Simulation summary

Si2N2O in non-crystalline form, reaction Si-N + HCl → Si-Cl + H-N of one molecule with one Si-N bond, representative scissile bond of 1.7 Å, attacked Si center 4-fold coordinated by N, departing N 3-fold by Si, angled 111° and 116° from that bond by r2SCAN+rVV10 (remark: this method missed its lab check on reaction energies; a learned potential made the glass; the molecule splits at another bond first; the attacked bond doesn't fully break) -> overall reaction energy from the free gas molecule and guest-free glass to the product (negative if downhill) 0.81 eV
bixbyite In2O3, N incorporated on the O sublattice paired with Zn incorporated on the In sublattice, charge -1, spin 1/2, on the In site with 6 O at a mean 2.19 Å, about C1 symmetry, nucleus: O with 1 Zn at 2.07 Å and 3 In at 2.18 to 2.24 Å, 2.92 Å from the atom with the most spin by PBEsol on HSE06 geometries -> ¹⁷O hyperfine coupling (Axx + Ayy + Azz)/3 -9.43 MHz, electron–nuclear dipolar coupling constant T for ¹⁷O (A∥ = A_iso + 2T) -6.51 MHz, CQ(¹⁷O) 1.79 MHz, Voronoi atomic spin population ρ 0.037 electrons
rupture of the Si–N linkage of the SiF2-NH moiety in a ring-shaped silicon nitride model cluster, SiF2NH(SiH2NH), by HF in water, with 3 extra explicit water molecules and 1 M etchant, via an associative route by ωB97M-V/SMD//B3LYP-D4 (remark: this method missed its lab check; in ωB97M-V/SMD it lies below a neighboring minimum, so is no barrier from that side) -> ΔG(TS2, 2 H transfers) vs. separated reactants at 25 °C 15.7 kJ/mol, Gibbs free energy of TS3 (Si-N bond cleavage) relative to the separated reactants at 25 °C -75.6 kJ/mol
HfHCl2* → HfCl2* + H* on Hf/N-terminated HfN(100) by rev-vdW-DF2 (remark: this method missed its lab check) -> ETS − EIS, with the adsorbed reactant as initial state 0.78 eV
cassiterite (SnO2), Ga incorporated on the Sn sublattice paired with Ta incorporated on the Sn sublattice, energetically preferred configuration in each charge state by HSE06 (remark: the supercell may bias an open shell's anisotropy; not checked against measurements) -> thermodynamic transition level ε(+1/0) relative to the valence band maximum at a hydrostatic volumetric strain of -1.5% 0.314 eV, thermodynamic transition level ε(+1/0) relative to the valence band maximum at a hydrostatic volumetric strain of +1.5% 0.366 eV, ε(+1/0) − E_VBM at -2% biaxial (001) strain 0.312 eV, ε(+1/0) − E_VBM at +2% biaxial (001) strain 0.377 eV, thermodynamic transition level ε(+1/0) relative to the valence band maximum, uniaxial stress along [100] giving -1% strain 0.340 eV, thermodynamic transition level ε(+1/0) relative to the valence band maximum, uniaxial stress along [100] giving +1% strain 0.346 eV
Ir in Fm-3m, pair of Mn atoms, each substituting for Ir,, 108-site supercell, r = 3.82 Å, lattice-site spacing 3.85 Å, 4 shared neighbours of the host, ↑↑ moments by RPBE on rescaled r2SCAN geometries (remark: the same calculation in r2SCAN missed its lab check on indium's pairs in Cu and Ag) -> binding energy Eb (positive values indicate an attractive interaction) -0.031 eV
gas-phase dissociative electron attachment e⁻ + CoCp(CO)(py) → CoCp(CO)⁻ + pyridine, py: pyridine by B2GP-PLYP-D3(BJ)//ωB97X-D3(BJ) (remark: not checked against measurements; a ground state's spin is unsure; spin-contaminated) -> thermochemical onset at 0 K -0.40 eV
(001) face of monoclinic HfO2, reconstructed while bare and then modified by O-to-S exchange at 11.4 per nm², recoil ejection of Hf from the surface, outward normal kick, Hf site with 2 Hf-O and 5 Hf-S bonds to the surface, 1.36 Å down from the uppermost atom, 1.06 nm² surface cell at 0 K by r2SCAN (remark: on a coarse k-mesh that may miss the band edges) -> theoretical electronic band gap of the surface slab before the recoil impulse 2.19 eV